First-principles data

formula  symmetry  case  functional  remark  result  expt.
Ga3 Os1  No. 136  under biaxial strain of +1.2% in the (001) plane  r²SCAN  -  ΔE vs. the undeformed cell 3.684 meV/atom; average in-plane stress (σ_xx + σ_yy)/2 (tensile > 0) 2.705 GPa  -
Ni1 Ru1 Sc2  No. 123  -  vdW-DF3-opt2  -  lowest zone-center optical phonon frequency (negative if imaginary) 140.5 cm⁻¹  -
B2 Cu1 Zr2  No. 65  -  TM  -  mean density of states in a window of roughly ±0.2 eV centred on E_F 0.486 states/eV per atom  -
ZrIrAuAl  F-43m  -  SevenNet-l3i5 (machine-learned potential)  without LO-TO splitting  highest optical phonon frequency at Γ 214 cm⁻¹  -
C4 Mo3 Ti1  No. 65  -  PBEsol  -  volume per atom 10.0 Å^3/atom  -
Mg2LaS3  P-3m1  -  PBEsol  -  incompressibility 78 GPa  -
Mo1 Ni1 Ru1  No. 187  -  r²SCAN  -  enthalpy of formation 0.19 eV per atom  -
Ba2Sc2AsP  Imma  -  PBEsol  -  volume per atom 31.2 Å^3/atom  -
theta-aluminium oxide  -  -  CAM-B3LYP  -  theoretical min. direct gap 10.32 eV  Al2O3 (sapphire, R-3c): band gap = 9.0 eV
I6 Si2 V1  No. 12  -  r2SCAN+rVV10  without LO-TO splitting  highest optical phonon frequency at Γ 255 cm⁻¹  -
ordered In0.25Ga0.25Al0.5N  No. 166  -2% [0001] uniaxial strain  r²SCAN  without LO-TO splitting  highest optical phonon frequency at Γ 761 cm⁻¹  -
Cd2 Mg1 O6 W1  No. 146  -  LMBJ  -  theoretical min. direct gap 4.193 eV  -
V2PdN  P63/mmc  -  r²SCAN  -  enthalpy of formation -0.81 eV per atom  -
ordered LiGa0.5Al0.5O2  No. 82  -  r2SCAN+D3(BJ)  doubtful  orientationally averaged effective hole mass (harmonic average) 3.333 mₑ  -
Ba1 Br1 H1 O1  No. 186  -  MACE-MPA-0 (machine-learned potential)  -  enthalpy of formation -2.17 eV per atom  -
SnSb2Te4  R-3m  -1% uniaxial strain along [1-100]  r2SCAN+rVV10  -  lowest zone-center optical phonon frequency (negative if imaginary) 33.22 cm⁻¹  -